DFT results

formula, symmetry, case, method, remark, result
(0001)-oriented YPtP surface, "P6̄m2, No. 187", "terminated by half a layer of Y, with PtP beneath", r2SCAN, -, work function 2.31 eV
(213̄0)-oriented ordered Mg₀.₁₂₅Zn₀.₈₇₅O surface, "P3m1, No. 156", "terminated by half a layer of Zn₂O₂, with half a layer of Zn₂O₂, half a layer of Zn₂O₂, MgO (out of MgZnO₂) and Zn₂O₂ beneath, from the bulk band edges", r2SCAN, -, electron affinity χ 4.71 eV
MgSiAsP, "I2₁2₁2₁, No. 24", missing Si atom, r2SCAN with HSE06 band edges, further charges may be stable, "E_ZPL (electron capture, initial charge +1) 1.16 eV; reorganization energy for electron capture by the q = +1 defect 0.62 eV; mean phonon energy ħω for electron capture at q = +1 26 meV; HR factor S, lower limit (e⁻ capture, charge state +1) 24.3; classical ΔEb for nonradiative electron capture at charge +1 0.12 eV; emission maximum assuming radiative electron capture by a center of charge +1 0.54 eV"
KPt₂S₃, "R3̄m, No. 166", Br dopant on a S site, r2SCAN with HSE06 band edges, -, emission linewidth at room temperature for hole capture by the 0 charge state 0.39 eV
Cu₃AsS₄, "Pmn2₁, No. 31", "neutral missing Cu atom, site 4b at 0.25 0.33 0.5, Cu-rich", r2SCAN, -, formation energy E_f 0.47 eV
MnGa₄, "Im3̄m, No. 229", "neutral missing Ga atom, Ga-rich", r2SCAN, -, formation energy E_f 1.85 eV
corundum-type Ga₂O₃, -, Mg dopant on a Ga site, DD-RSH-CAM, -, luminescence band width at room temperature for capture of an electron by the defect with charge 0 0.79 eV
LaPdGa, "Pnma, No. 62", "neutral missing La atom, La-rich", r2SCAN, -, energy of formation with atoms fixed at their unrelaxed positions 3.18 eV; variation of the total magnetic moment 0.0 μB